Computed values

## [RuF(OH)4(H2O)]2− in water, octahedral, S = 1/2
B3LYP-D4/C-PCM with no outer waters results
highest harmonic frequency: 3810 cm^-1